Calculated properties

hexagonal CaAuAs [P6_3mc, #186], neutral Ca vacancy, 24-atom supercell, referenced to the pure elements
functional: DFT-LDA
remark: doubtful: it includes the strain energy of another functional's geometry
defect formation enthalpy ΔH_f: 3.79 eV

trigonal Au2Ag7 [P-31m, #162]
functional: EAM (force field)
Hill shear modulus: 32.19 GPa
Young's modulus (Voigt–Reuss–Hill average): 88.01 GPa
elastic stiffness coefficient c11: 167.9 GPa
elastic stiffness coefficient c12: 90.52 GPa
elastic stiffness coefficient c13: 75.66 GPa
elastic stiffness coefficient c33: 172.3 GPa

trigonal HfTa2NbN4 [P3m1, #156]
functional: HSE06 hybrid DFT
calculated E_g: 0.00 eV

Ca2LaAgF8 [I4/mmm], neutral Ca vacancy, 24-atom cell
functional: ωB97X
remark: doubtful
calculated largest gap near E_F: 8.175 eV

monoclinic HfZn3Al2Ga [C2/m, #12]
functional: r2SCAN meta-GGA
volume per atom: 17.8 Å³ per atom

Sb3AsS6, neutral As antisite on the Sb site (3-fold site) in a sheet, 40-atom supercell, referenced to the pure elements
functional: HSE06 hybrid DFT
remark: doubtful: it includes the strain energy of another functional's geometry
defect formation enthalpy ΔH_f: 0.31 eV

cubic RuPdGa2 [Fm-3m, #225], Au replacing Ru, 1 in every 8 substituted
functional: r2SCAN meta-GGA
DOS within ~0.4 eV of E_F: 0.468 states/eV per atom

cubic ZnO2 [Pa-3, #205], (110) surface plane, thickness t = 6.9 Å
functional: HSE06 hybrid DFT
calculated direct band gap: 3.411 eV

rhombohedral Pb2ZrTiO6 [R3m, #160]
functional: HSE06 hybrid DFT
calculated largest gap near E_F: 3.883 eV
calculated energy gap between occupied and unoccupied states: 3.883 eV

orthorhombic Pd5AuInSb [Amm2, #38]
functional: DFT (PBEsol)
formation energy: -0.39 eV atom⁻¹

chalcopyrite CuAlSe2, Pt replacing Cu, 1 in every 8 substituted
functional: r2SCAN meta-GGA
total spin magnetic moment of the cell: 0.999 μ_B
maximum local spin moment: 0.450 μ_B

trigonal MgCd3SeTe3 [P3m1, #156], (11-20) surface plane, thickness t = 4.5 Å
functional: HSE06 hybrid DFT
average nearest-neighbor distance: 2.683 Å
vertical distance between the film's topmost and bottommost nuclei: 2.901 Å
separation of the closest pair of atoms: 2.581 Å

MgZr3Ir2NiGa2 [Amm2]
functional: HISS
DOS within ~0.4 eV of E_F: 0.397 states/eV per atom

CsSrCl3 [P4/mbm]
functional: r2SCAN meta-GGA
volume per atom: 35.6 Å³ per atom

tetragonal Mg8Bi [I4/mmm, #139], (100) surface plane, thickness t = 9.7 Å
functional: r2SCAN+D3(BJ)
DOS within ~0.2 eV of E_F: 0.418 states/eV per atom

tetragonal Mg4Ag3Ga [P4/mmm, #123]
functional: r2SCAN meta-GGA
remark: doubtful
DOS within ~0.4 eV of E_F: 0.272 states/eV per atom